Simulation summary

SG4 run on tetragonal BeZnS2 (I-42d) finished: volume = 16.4 A^3/atom